Simulation summary

At the r2SCAN+rVV10 level, the band of the O-H stretch of weakly hydrogen-bonded OH bonded to Si (the higher in wavenumber of 2 such; 3 modes per cell) at the reacting site before the step O-H* + SiMe3Cl → O-SiMe2Cl* + CH4 on α-cristobalite SiO2(101) with 4.9 single silanols per nm² (1.6 nm² cell) (remark: not checked against measurements) shows an infrared intensity (per cell, field normal to the surface) of 13 km/mol.